Calculated properties

orthorhombic GaAl4Sb4As [Imm2, #44] by HSE06 -> m_e* 0.14 mₑ